Computed values

At the RPBE//rev-vdW-DF2 level, W(110) with adsorbed CH3NHCH (remark: the same calculation in rev-vdW-DF2 missed its lab check) shows a formation energy referenced to gas-phase CH4, NH3 and H2 of 1.94 eV.
At the HSEsol level, the Y_Si defect in Si (in its lowest form at each charge) shows an Ω_rel at q = 0 of 8.9 Å3, a minimum dE_f/dε over defect orientations for biaxial tensile strain in the (001) plane, charge state 0 of -114 meV/%, a maximum dE_f/dε over defect orientations for biaxial tensile strain in the (001) plane, charge state 0 of -46 meV/%, a strain derivative of the defect formation energy for uniaxial stress along [110] (tensile strain positive), charge state 0, minimum over defect orientations of -77 meV/% and a strain sensitivity of the defect formation energy under [110] uniaxial tensile stress, signed maximum over orientations (q = 0) of -17 meV/%.